First-principles data

amorphous Ga-Zn oxide (Ga:Zn = 5:1), Ga atom (bonded to 5 O; to 4 O without the defect; 2.45 Å from the defect) at interstitial H (charge -1; as a hydroxyl; nearest metals Ga at 2.4 Å, Ga at 2.5 Å, Ga at 2.5 Å, Ga at 2.7 Å and Ga at 2.9 Å) | HSE06 on r²SCAN geometries (remark: such values missed their lab check; a learned potential made the glass; metals trap two of the electrons; includes a lasting rearrangement of the glass) | quadrupole coupling C_Q of ⁷¹Ga 13.8 MHz
a-In–Ga–Zn–O with cation ratio In:Ga:Zn = 2:3:1, Ga atom (neighbours O at 1.87, 1.88, 1.94 and 2.08 Å; H at 1.71 Å; nearest metal Zn at 2.90 Å; 1.71 Å from the defect) at an O vacancy holding one H (charge -1; as H on metal; the missing O was bonded to 1 In and 2 Ga; nearest metals In at 1.8 Å, Ga at 1.8 Å, Ga at 2.4 Å, Zn at 2.8 Å and In at 2.9 Å) | LAK on r²SCAN geometries (remark: such values missed their lab check; a learned potential made the glass; metals trap two of the electrons, and in HSE06 such forms are almost never as stable as charge +1) | quadrupole coupling C_Q of ⁷¹Ga 32.1 MHz | field-gradient asymmetry η 0.19
am-Ga2O3, Ga atom (neighbours O at 1.85, 1.87 and 1.87 Å; H at 1.60 Å; nearest metal Ga at 3.08 Å; 1.6 Å from the defect) at an O vacancy holding two H (charge 0; as two H on metals; the missing O was bonded to 3 Ga; nearest metals Ga at 1.7 Å, Ga at 2.1 Å, Ga at 2.9 Å, Ga at 3.2 Å and Ga at 3.5 Å) | LAK on r²SCAN geometries (remark: such values missed their lab check; a learned potential made the glass; the sign means little, as η is near 1) | quadrupole coupling C_Q of ⁷¹Ga 12.3 MHz | field-gradient asymmetry η 0.97
a-InGaO (In:Ga = 2:1), Ga atom (bonded to 5 O at 1.85 to 2.18 Å), defect-free, melt-quenched sample 5 | r²SCAN (remark: such values missed their lab check; a learned potential made the glass) | quadrupole coupling C_Q of ⁷¹Ga 19.6 MHz | field-gradient asymmetry η 0.13
amorphous Ga-Zn oxide (Ga:Zn = 2:1), Ga atom (bonded to 4 O and 1 H; to 4 O without the defect; 1.51 Å from the defect) at an O vacancy holding one H (charge -1; as H on metal; the missing O was bonded to 3 Ga; nearest metals Ga at 1.5 Å, Ga at 2.0 Å, Zn at 2.7 Å, Ga at 2.8 Å and Zn at 3.4 Å) | LAK on r²SCAN geometries (remark: such values missed their lab check; a learned potential made the glass; metals trap two of the electrons) | quadrupole coupling C_Q of ⁷¹Ga 7.4 MHz
a-InGaO (In:Ga = 1:2), Ga atom (bonded to 5 O; 3.69 Å from the defect) at an O vacancy (charge 0; the missing O was bonded to 2 In and 1 Ga; nearest metals Ga at 1.6 Å, In at 1.7 Å, In at 2.7 Å, In at 2.9 Å and Ga at 3.4 Å) | HSE06 on r²SCAN geometries (remark: such values missed their lab check; a learned potential made the glass; the sign means little, as η is near 1) | quadrupole coupling C_Q of ⁷¹Ga 23.8 MHz
amorphous In-Ga-Zn oxide (In:Ga:Zn = 1:3:6), Ga atom (bonded to 4 O; 2.76 Å from the defect) at an O vacancy (charge +2; the missing O was bonded to 1 Ga and 3 Zn; nearest metals Zn at 2.3 Å, Zn at 2.5 Å, Zn at 2.6 Å, Ga at 2.8 Å and Zn at 3.2 Å) | HSE06 on r²SCAN geometries (remark: such values missed their lab check; a learned potential made the glass; includes a lasting rearrangement of the glass) | quadrupole coupling C_Q of ⁷¹Ga -20.5 MHz
a-InGaO (In:Ga = 1:5), Ga atom (bonded to 5 O; 2.44 Å from the defect) at interstitial H (charge -1; as a hydroxyl; nearest metals Ga at 2.4 Å, Ga at 2.5 Å, Ga at 2.5 Å, Ga at 2.7 Å and Ga at 2.8 Å) | HSE06 on r²SCAN geometries (remark: such values missed their lab check; a learned potential made the glass; metals trap two of the electrons, and in HSE06 such forms are almost never as stable as charge +1) | quadrupole coupling C_Q of ⁷¹Ga -26.7 MHz
a-GaZnO (Ga:Zn = 1:1), Ga atom (bonded to 4 O at 1.83 to 1.90 Å), defect-free, melt-quenched sample 7 | HSE06 on r²SCAN geometries (remark: such values missed their lab check; a learned potential made the glass; the sign means little, as η is near 1) | quadrupole coupling C_Q of ⁷¹Ga 13.6 MHz
a-In–Ga–Zn–O with cation ratio In:Ga:Zn = 1:4:1, Ga atom (bonded to 5 O at 1.82 to 1.99 Å), defect-free, melt-quenched sample 5 | HSE06 on r²SCAN geometries (remark: such values missed their lab check; a learned potential made the glass; the sign means little, as η is near 1) | quadrupole coupling C_Q of ⁷¹Ga -17.1 MHz
a-InGaO (In:Ga = 1:1), Ga atom (bonded to 4 O; 3.49 Å from the defect) at an O vacancy (charge +2; the missing O was bonded to 3 In and 1 Ga; nearest metals In at 2.0 Å, In at 2.1 Å, Ga at 2.3 Å, In at 2.5 Å and Ga at 3.3 Å) | HSE06 on r²SCAN geometries (remark: such values missed their lab check; a learned potential made the glass) | quadrupole coupling C_Q of ⁷¹Ga -18.3 MHz
a-In–Ga–Zn–O with cation ratio In:Ga:Zn = 1:1:2, Ga atom (neighbours O at 1.89, 1.94, 1.99 and 2.00 Å; H at 1.66 Å; nearest metal Zn at 3.14 Å; 1.66 Å from the defect) at an O vacancy with one H 2.2 Å away (charge -1; as H on metal; the missing O was bonded to 2 Ga and 1 Zn; the metals nearest to the vacant site are Ga at 1.6 Å, Zn at 1.7 Å, Ga at 2.7 Å, Zn at 3.1 Å and Zn at 3.2 Å) | LAK on r²SCAN geometries (remark: such values missed their lab check; a learned potential made the glass; metals trap two of the electrons, and in HSE06 such forms are almost never as stable as charge +1; includes a lasting rearrangement of the glass) | quadrupole coupling C_Q of ⁷¹Ga -10.3 MHz | field-gradient asymmetry η 0.76